DFT results

## molybdenite (molybdenum disulfide) (space group P6$_3$/mmc), Gd substituting for Mo
r2SCAN+rVV10 results
nearest-neighbour Gd–S distance, charge state 0: 2.59 angstrom
off-center displacement of Gd (charge state 0): 0.03 angstrom